Crystal	Case	Theory	Remark	Result
O-terminated TiN(111) with 1 ML O on the sites of the next N layer and H on 1/3 of the O atoms	reaction O-H* + MoO2Cl2 → O-MoO2Cl* + HCl, 0.93 nm² cell	RPBE//r2SCAN+rVV10	r2SCAN+rVV10 missed its lab check on barriers; the path was followed in a higher electronic state	ΔE<sub>TS</sub> (vs. separated reactants) 0.91 eV
a-Si<sub>3</sub>N<sub>4</sub> surface bearing 4.3 NH<sub>2</sub> groups and 4.3 NH groups per nm²	reaction [C2H4S2]H* + MoO2Cl2 → [C2H4S2]MoO2Cl* + HCl at a full inhibitor layer of 1,2-ethanedithiol (bound by ethanedithiol + NH2* → C2H5S2* + NH3; 3.4 per nm²), less one molecule per cell,, 1.16 nm² cell	HSE06-D3(BJ)//r2SCAN+rVV10	not checked against measurements; its edge-sharing tetrahedra may be unusually reactive; one patch of a glass that a learned potential made; the reference layer relaxed to a lower form; the slab has a lower form	ΔE<sub>TS</sub> (vs. separated reactants) 0.02 eV; activation energy from the adsorbed state 1.11 eV; ΔE, separated reactants → adsorbed products -0.30 eV; ΔE, separated reactants → separated products -0.12 eV
amorphous SiO<sub>2</sub> with 4.1×10¹⁴ OH/cm²	reaction [C2H3O2]* + CoCp2 → C5H5* + [C2H3O2]Co(C5H5) (CoCp2 = bis(cyclopentadienyl)cobalt) at a full inhibitor layer of acetic acid (bound by AcOH + OH* → C2H3O2* + H2O; 3.4 per nm²), less one molecule per cell,, 1.45 nm² cell	optB88-vdW//r2SCAN+rVV10	not checked against measurements; a higher saddle may lie on the way; from a constrained structure, not a true saddle; one patch of a glass that a learned potential made; the slab has a lower form	ΔE<sub>TS</sub> (vs. separated reactants) 1.18 eV; activation energy from the adsorbed state 2.02 eV
amorphous HfO<sub>2</sub> with 6.7×10¹⁴ OH/cm²	reaction O-H* + Hf(NEtMe)4 → O-Hf(NEtMe)3* + HNEtMe (Hf(NEtMe)4 = tetrakis(ethylmethylamido)hafnium) at a full inhibitor layer of bis(dimethylamino)dimethylsilane (bound by SiMe2(NMe2)2 + H* → SiC4H12N* + C2H7N; 1.7 per nm²), 1.19 nm² cell	r2SCAN+rVV10	not checked against measurements; a surface atom is drawn up, over an unknown barrier; an unconfirmed saddle; one patch of a glass that a learned potential made	ΔE<sub>TS</sub> (vs. separated reactants) 0.76 eV; activation energy from the adsorbed state 1.78 eV; ΔE‡ shift of the TS level by the inhibitor (inhibited − uninhibited, best site on each) 2.92 eV
amorphous Al<sub>2</sub>O<sub>3</sub> with 7.2×10¹⁴ OH/cm²	reaction BuCCH → C6H9* + H* (by C-H scission; BuCCH = 1-hexyne), 1.11 nm² cell	r2SCAN+rVV10	this method missed its lab check on barriers; a lower path may exist; one patch of a glass that a learned potential made; the slab has a lower form	ΔE<sub>TS</sub> (vs. separated reactants) 0.45 eV
bare W(110) surface	reaction HfCp(NMe2)3 → C11H22HfN3* + H* (by C-H scission; HfCp(NMe2)3 = (cyclopentadienyl)tris(dimethylamido)hafnium) at a full inhibitor layer of octylphosphonic acid (bound by OctPO3H2 → PC8H18O3* + ½ H2; 5.4 per nm²), less one molecule per cell,, 1.48 nm² cell	optB88-vdW//r2SCAN+rVV10	not checked against measurements; a surface atom is drawn up, over an unknown barrier; from a constrained structure, not a true saddle; the reference layer relaxed to a lower form	ΔE<sub>TS</sub> (vs. separated reactants) 7.59 eV; activation energy from the adsorbed state 8.50 eV; ΔE‡ shift of the TS level by the inhibitor (inhibited − uninhibited, best site on each) 10.11 eV
bare Ru(0001) surface	reaction Hf(NMe2)4 → C8H23HfN4* + H* (by C-H scission; Hf(NMe2)4 = tetrakis(dimethylamido)hafnium) at a full inhibitor layer of butanethiol (bound by BuSH → C4H9S* + ½ H2; 5.7 per nm²), less one molecule per cell,, 1.57 nm² cell	r2SCAN+rVV10	not checked against measurements; an unconfirmed saddle	ΔE<sub>TS</sub> (vs. separated reactants) 1.55 eV; activation energy from the adsorbed state 2.22 eV; ΔE‡ shift of the TS level by the inhibitor (inhibited − uninhibited, best site on each) 5.13 eV
bare Mo(110) surface	reaction MoO2Cl2 → MoO2Cl2* (between the inhibitors) at a full inhibitor layer of ethanethiol (bound by EtSH → C2H5S* + ½ H2; 5.9 per nm²), less one molecule per cell,, 1.54 nm² cell	rev-vdW-DF2//r2SCAN+rVV10	not checked against measurements; the top may be a constrained point on the way into the layer	ΔE<sub>TS</sub> (vs. separated reactants) -0.82 eV
bare Cu(111)	reaction Ru(EtCp)2 → Ru(EtCp)* + EtCp* (Ru(EtCp)2 = bis(ethylcyclopentadienyl)ruthenium) at a full inhibitor layer of butanethiol (bound by BuSH → C4H9S* + ½ H2; 6.1 per nm²), 1.48 nm² cell	r2SCAN+rVV10	not checked against measurements; a surface atom is drawn up, over an unknown barrier; from a constrained structure, not a true saddle; its electronic state is in doubt	ΔE<sub>TS</sub> (vs. separated reactants) 4.56 eV; activation energy from the adsorbed state 5.01 eV; ΔE‡ shift of the TS level by the inhibitor (inhibited − uninhibited, best site on each) 4.69 eV
hydroxylated monoclinic ZrO2(-111), with 4.5 bridging OH per nm²	reaction [C4H9S]* + Ru(EtCp)2 → EtCp* + [C4H9S]Ru(EtCp)* (Ru(EtCp)2 = bis(ethylcyclopentadienyl)ruthenium) at a full inhibitor layer of butanethiol (bound by BuSH + OH* → C4H9S* + H2O; 3.0 per nm²), less one molecule per cell,, 1.33 nm² cell	rev-vdW-DF2//r2SCAN+rVV10	not checked against measurements; from a constrained structure, not a true saddle	ΔE<sub>TS</sub> (vs. separated reactants) 1.19 eV; activation energy from the adsorbed state 2.16 eV
vitreous Ta<sub>2</sub>O<sub>5</sub>	reaction Ta-O + NH3 → Ta-NH2 + H-O of one molecule with one Ta-O bond, at one 2.07 Å bond picked as typical, with the attacked Ta bonded to 6 O, and the leaving O to 3 Ta at angles of 106° and 106° to the bond	PBE0-D3(BJ) on r2SCAN+rVV10 geometries	barely checked against measurements; a learned potential made the glass; other bonds change too; probably about 0.2 eV too low, to judge by coupled cluster on molecules; the search is unsure in glasses with a metal; the attacked bond doesn't fully break; a higher saddle may lie on the way	TS energy (relative to the isolated molecule and bare glass) 1.67 eV
bare Pt(111) surface	reaction Ru(PhEt)(Et-chd) → C16H21Ru* + H* (by C-H scission; Ru(PhEt)(Et-chd) = (1-ethyl-1,4-cyclohexadiene)(ethylbenzene)ruthenium), 1.07 nm² cell	optB88-vdW//r2SCAN+rVV10	r2SCAN+rVV10 missed its lab check on barriers; crowded by its periodic images; its electronic state is in doubt	ΔE<sub>TS</sub> (vs. separated reactants) -1.99 eV